Simulation summary

crystal & symmetry & case & functional & remark & formation energy [eV] \\
\hline
TiPtAl & P63/mmc, #194 & neutral platinum vacancy defect, 36-atom cell, from the pure elements & revTPSS & doubtful: it includes the strain energy of another functional's geometry & 3.3 \\